Calculated properties

Crystal & Method & Remark & Griffith work of fracture of the perfect crystal on the boundary planes [J/m^2] \\
\hline
Σ11 (77-1)/(-5-57)[1-10] asymmetric tilt grain boundary in diamond-cubic C & DFT (r2SCAN) & not checked against measurements & 10.45 \\
rock-salt TiC Σ17 (223)[1$\bar{1}$0] symmetric tilt grain boundary & DFT (r2SCAN) & not checked against measurements & 9.94 \\
[1$\bar{2}$10](20$\bar{2}$3) STGB of hcp Ti & DFT (r2SCAN) & not checked against measurements & 3.95 \\
Σ3 (55$\bar{7}$)/($\bar{1}$$\bar{1}$3) asymmetric tilt boundary with a [1$\bar{1}$0] tilt axis in diamond-structured Ge & DFT (r2SCAN) & not checked against measurements & 2.53 \\
Σ9 (111)/(-1-15)[1-10] asymmetric tilt grain boundary in bcc Ta & DFT (r2SCAN) & not checked against measurements & 5.83 \\
Σ11(995)/($\bar{3}$ $\bar{3}$ 13)[1$\bar{1}$0] asymmetric tilt GB in fcc Al & DFT (r2SCAN) & not checked against measurements & 2.17 \\
Σ25[001](430) STGB in BCC Nb & DFT (r2SCAN) & not checked against measurements & 4.61 \\
[1$\bar{1}$00](11$\bar{2}$7) STGB of hcp Zr & DFT (r2SCAN) & not checked against measurements & 3.81 \\